Simulation summary

ditantalum boride deposited on germanium(001)
functional: r²SCAN with HSE06 band edges
remark: this method failed its lab check
electron barrier: 0.65 eV
hole barrier: 0.00 eV